AlIn₄As₃Sb₂ in Cm | LAK (remark: doubtful: it includes the strain energy of another functional's geometry) | energy of mixing from In5As3Sb2 and Al5As3Sb2 in the Cm structure 11.19 meV/atom
LiYNCl in R3m | PBE0@PBE | calculated widest gap near the Fermi level 5.513 eV | calculated gap between filled and empty levels 5.513 eV
tetragonal perovskite PbTiO₃ | DFT (PBE) | calculated band gap 1.97 eV
Pb₄SeS₃ in Pm3̄m | DFT (PBE) | elastic Debye temperature 214.2 K
MoAsF in R3m, free-standing 2D crystal, 2L | DFT-LDA (remark: doubtful) | electron affinity 5.56 eV
GaAl₃As₄ in Cm | DFT (PBE) (remark: doubtful: it includes the strain energy of another functional's geometry) | formation energy -0.43 eV per atom
GeC3 in P-4m2 | GFN1-xTB (tight binding) | shear modulus (Hill average) 201.2 GPa | Young's modulus (Hill average) 490.6 GPa | Poisson's ratio (Hill average) 0.219 | longitudinal speed of sound in a polycrystal 10.34 km/s | transverse speed of sound in a polycrystal 6.201 km/s | elastic Debye temperature 996.0 K
MgZnO2 in P3m1, neutral Zn vacancy (site 1 of 3), 36-atom cell | DFT (PBEsol) | mean outward shift of the defect site's first shell of neighbours 0.252 Å | largest shift of a host atom 0.258 Å
InGaTe₂ in Pm | PET-OMAD-S+D3(BJ) (machine-learned potential) | volume 30.1 Å³ per atom
AgBiCrMoO₈ in I4̄ | DFT (PBEsol) (remark: doubtful) | hole mass (harmonic mean over directions) 5.186 m_e
CuZnO₂ in P3m1, N incorporated on the O sublattice (site 3 of 6), 1 of 18 replaced | r2SCAN meta-GGA | density of states within about 0.4 eV of the Fermi level 0.728 states/eV per atom
Cs₃Rb₅O₄ in Cm | DFT (PBEsol) | mean electron effective mass 0.34 electron masses